{"compound": "amorphous SiO2 with 4.1 OH per 100 Å² of surface", "system": "reaction O-[C4H12NSi]* + MoOF4 → O-MoOF3* + [C4H12NSi]F at a full inhibitor layer of bis(dimethylamino)dimethylsilane (bound by SiMe2(NMe2)2 + H* → SiC4H12N* + C2H7N; 2.1 per nm²), less one molecule per cell,, simulation cell cross-section 1.45 nm²", "method": "HSE06-D3(BJ)//r2SCAN+rVV10", "remark": "not checked against measurements; an unconfirmed saddle; one patch of a glass that a learned potential made; the reference layer relaxed to a lower form; the slab has a lower form", "apparent activation energy relative to the separated reactants [eV]": 0.56}